| Crystal | Symmetry | Case | Functional | Remark | Result |
|---|---|---|---|---|---|
| Ac2SiCl2 | P-3m1, trigonal | - | rev-vdW-DF2 | - | shear modulus (Hill average) 24.16 GPa; Young's modulus (Hill average) 62.09 GPa; elastic constant C11 84.36 GPa; elastic constant C12 36.74 GPa; elastic constant C13 37.17 GPa |
| PtPd2Ga | P4/mmm, tetragonal | - | PET-OMat-S (machine-learned potential) | - | shear modulus (Hill average) 46.03 GPa; Young's modulus (Hill average) 126.9 GPa; elastic constant C11 204.2 GPa; elastic constant C12 159.8 GPa; elastic constant C13 156.6 GPa; elastic constant C33 217.1 GPa |
| MnNi7 | I4/mmm | - | PET-OMat-S (machine-learned potential) | - | shear modulus (Hill average) 89.10 GPa; Young's modulus (Hill average) 229.9 GPa; elastic constant C11 253.8 GPa; elastic constant C12 150.4 GPa; elastic constant C13 146.9 GPa; elastic constant C33 249.5 GPa |
| Pt4Ag3 | R3, rhombohedral | - | PET-OMAD-S (machine-learned potential) | - | shear modulus (Hill average) 50.96 GPa; Young's modulus (Hill average) 140.4 GPa; elastic constant C11 272.2 GPa; elastic constant C12 163.8 GPa; elastic constant C13 144.7 GPa; elastic constant C33 275.6 GPa |
| IrSi2 | C2/m, monoclinic | - | MACE-MPA-0 (machine-learned potential) | - | shear modulus (Hill average) 76.44 GPa; Young's modulus (Hill average) 199.7 GPa; Poisson's ratio (Hill average) 0.306; longitudinal speed of sound in a polycrystal 5.415 km/s; transverse speed of sound in a polycrystal 2.862 km/s; elastic Debye temperature 388.5 K |
| K2PdNiH6 | P-3m1, trigonal | - | MACE-MPA-0 (machine-learned potential) | - | shear modulus (Hill average) 15.79 GPa; Young's modulus (Hill average) 41.18 GPa; elastic constant C11 47.74 GPa; elastic constant C12 21.28 GPa; elastic constant C13 8.77 GPa; elastic constant C33 176.4 GPa |
| TiW2 | P6_3/mmc, hexagonal | - | SevenNet-0 (machine-learned potential) | - | shear modulus (Hill average) 40.68 GPa; Young's modulus (Hill average) 113.9 GPa; elastic constant C11 250.0 GPa; elastic constant C12 157.1 GPa; elastic constant C13 157.7 GPa; elastic constant C33 261.6 GPa |
| MoPO4 | Cmcm, orthorhombic | at 15 GPa | PBEsol | not the ground state | shear modulus (Hill average) 66.40 GPa; Young's modulus (Hill average) 174.2 GPa; largest spin moment on one atom 2.495 μB; Poisson's ratio (Hill average) 0.312; longitudinal speed of sound in a polycrystal 6.853 km/s; transverse speed of sound in a polycrystal 3.583 km/s |
| ZrAuCuIn | F-43m | - | PET-OMat-S (machine-learned potential) | - | shear modulus (Hill average) 31.29 GPa; Young's modulus (Hill average) 86.19 GPa; elastic constant C11 134.6 GPa; elastic constant C12 108.1 GPa; elastic constant C44 54.88 GPa; Poisson's ratio (Hill average) 0.377 |
| Fe2Co3Ge | C2/m, monoclinic | - | PET-OMat-S (machine-learned potential) | - | shear modulus (Hill average) 66.39 GPa; Young's modulus (Hill average) 176.0 GPa; Poisson's ratio (Hill average) 0.325; longitudinal speed of sound in a polycrystal 5.452 km/s; transverse speed of sound in a polycrystal 2.774 km/s; elastic Debye temperature 409.0 K |
| PbTi2SnO6 | Amm2, orthorhombic | - | SevenNet-l3i5 (machine-learned potential) | - | shear modulus (Hill average) 32.66 GPa; Young's modulus (Hill average) 82.11 GPa; Poisson's ratio (Hill average) 0.257; longitudinal speed of sound in a polycrystal 4.079 km/s; transverse speed of sound in a polycrystal 2.333 km/s; elastic Debye temperature 317.8 K |
| ScPt6Cd | P4/mmm, tetragonal | - | SevenNet-l3i5 (machine-learned potential) | - | shear modulus (Hill average) 59.96 GPa; Young's modulus (Hill average) 163.1 GPa; elastic constant C11 251.9 GPa; elastic constant C12 170.8 GPa; elastic constant C13 164.5 GPa; elastic constant C33 249.2 GPa |
| Pb3HgTe4 | P4/mmm, tetragonal | - | PET-MAD-S 1.6 (machine-learned potential) | - | shear modulus (Hill average) 19.01 GPa; Young's modulus (Hill average) 49.10 GPa; elastic constant C11 65.59 GPa; elastic constant C12 39.55 GPa; elastic constant C13 16.58 GPa; elastic constant C33 77.25 GPa |
| MgB2SiN4 | I-42m | - | PBEsol | - | shear modulus (Hill average) 161.8 GPa; Young's modulus (Hill average) 403.2 GPa; elastic constant C11 393.6 GPa; elastic constant C12 190.2 GPa; elastic constant C13 187.9 GPa |
| AgAlSe2 (silver aluminum selenide) | P4_2/m, tetragonal | - | SevenNet-0 (machine-learned potential) | - | shear modulus (Hill average) 3.74 GPa; Young's modulus (Hill average) 9.26 GPa; elastic constant C11 13.27 GPa; elastic constant C12 -2.56 GPa; elastic constant C13 1.22 GPa; elastic constant C33 35.57 GPa |
| Mg3SnSSe3 | Cm, monoclinic | - | MACE-MPA-0 (machine-learned potential) | - | shear modulus (Hill average) 29.62 GPa; Young's modulus (Hill average) 75.36 GPa; Poisson's ratio (Hill average) 0.272; longitudinal speed of sound in a polycrystal 4.682 km/s; transverse speed of sound in a polycrystal 2.619 km/s; elastic Debye temperature 309.1 K |